Simulation summary

* SiHCl3* → SiHCl2* + Cl* on Si-terminated CoSi2(111) with 4.0 Cp nm⁻² preadsorbed, in-plane cell area 1.49 nm²: optB88-vdW//rev-vdW-DF2 (remark: the same calculation in rev-vdW-DF2 missed its lab check on clean surfaces' barriers; the layer has a lower arrangement that the search missed; the barrier may be too low, as DFT didn't follow the whole path) forward activation barrier from the adsorbed reactant 1.86 eV, transition-state energy relative to the gas-phase reactant 1.26 eV
* Si3H8* → SiH3SiH2* + SiH3* on the Ni/Si-terminated NiSi(111) surface with 0.6 iPr-dad nm⁻² preadsorbed, 1.54 nm² cell, iPr-dad: 1,4-diisopropyl-1,4-diazabutadiene: optB88-vdW//rev-vdW-DF2 (remark: the same calculation in rev-vdW-DF2 missed its lab check on clean surfaces' barriers; an adsorbed state may be short-lived; a lower path, on which other bonds change too, may exist) forward activation barrier from the adsorbed reactant 0.80 eV